Compound & Symmetry & Case & Functional & Remark & Result \\
\hline
α-Al$_{2}$O$_{3}$ & R-3c, no. 167 & complex of calcium replacing aluminum and germanium replacing aluminum, charge -1, spin 1/2, about C3 symmetry, nucleus: Al with 6 O at 1.82 to 1.99 Å, 2.83 Å from the atom with the most spin, mean of 3 alike & PBEsol on HSE06 geometries & this charge is never the stable one & e²qQ/h of ²⁷Al 3.44 MHz; spin density integrated over the atom's Voronoi cell 0.000 electrons \\
AlN & - & complex of sulfur replacing nitrogen and a vacancy on the aluminum sublattice, charge +1, spin 3/2, about Cs symmetry, nucleus: Al with 4 N at 1.88 to 1.89 Å, 1.88 Å from the atom with the most spin, mean of 2 alike, the higher in isotropic coupling's size of 2 such & HSE06 hybrid DFT & the ground state is unsure & e²qQ/h of ²⁷Al -2.74 MHz; electric field gradient asymmetry parameter 0.75; spin density integrated over the atom's Voronoi cell -0.001 electrons; atomic s spin population ρ$_{s}$ (PAW sphere) -0.003 electrons; atomic p spin population ρ$_{p}$ (PAW sphere) -0.005 electrons; d-orbital spin population in the atom's PAW sphere 0.004 electrons \\